Computed values

Task: estimate the HSE06+SOC result for C2GaTi3 MAX phase.
Answer: intrinsic carrier concentration at room temperature 8e+21 cm^-3, intrinsic carrier concentration at 600 K 8e+21 cm^-3 and intrinsic carrier concentration at 900 K 8.1e+21 cm^-3

Q: What does r²SCAN+U give for orthorhombic O5SrV2 (No. 59) (temperature: 600 K)?
A: The size of cubic forces relative to harmonic forces in per cent for classical thermal motion is 22, the percentage share of four-phonon interactions in the scattering of heat-conducting phonons is 11 and the coherences' conductivity κC as a percentage of total lattice thermal conductivity is 11.